Simulation summary

According to r2SCAN ΔSCF on HSE06 geometries, an Al atom (bonded to 1 O at 1.76 Å, 2 N at 1.85 to 1.87 Å and 1 F at 1.91 Å; bonded to the added F; 0.8 Å into the Al0.25Ga0.75N from the interface at the Ga face (0001) of Al0.25Ga0.75N) at an N vacancy with added F (charge +2; 1.4 Å into the Al0.25Ga0.75N from the interface at the Ga face (0001) of Al0.25Ga0.75N) in a stack of Al0.25Ga0.75N(0001)–Al2O3 interface structure (remark: atoms' shifts narrowly missed their lab check; one small model of the interface; the glass has partly ordered; the frozen core made Al's shifts 12% off in test molecules) has a ΔBE(Al 2p) vs. the interior average of defect-free Al0.25Ga0.75N of 1.85 eV.

According to PBEsol ΔSCF on r2SCAN geometries, an Al atom (bonded to 5 O at 1.81 to 1.95 Å; bonded to the added O; 3.0 Å into the amorphous Al2O3 from the electrode's outer plane) at interstitial O (1.3 Å outside the electrode's outer plane) in a stack of amorphous Al2O3 between W(110) electrodes with 6.2 more O per nm² (remark: atoms' shifts narrowly missed their lab check; one small model of the interface; the stack has a lower, rebuilt form; the frozen core made Al's shifts 12% off in test molecules) has a defect-induced shift in the Al 2p binding energy of the same atom of 0.37 eV, an initial-state part of the defect-induced Al 2p BE shift (same atom, with vs. without the defect) of -0.13 eV and a final-state contribution to the Al 2p core-level shift relative to the same atom without the defect of 0.50 eV.